compound, case, method, remark, ΔE_B(Zr 3d5/2) relative to the substrate line [eV]
(-111)-oriented monoclinic ZrO2 after surface hydroxylation (4.5 × 10¹⁴ OH/cm² in bridging sites), "surface Zr atom (bonded to 6 O, and to Cl of the adsorbate; 1.7 Å below the adsorbate-free surface's top heavy atom; one of 2 alike) beside intact adsorbed Si2Cl6, surface coverage 0.75 nm⁻²", HSE06 ΔSCF on r2SCAN+rVV10 geometries, "its lab check passed, but had no case like this; partly dissociated, with a bond stretched by over 18%; a bond of the surface opens; less sure for a transition metal in a compound", 0.20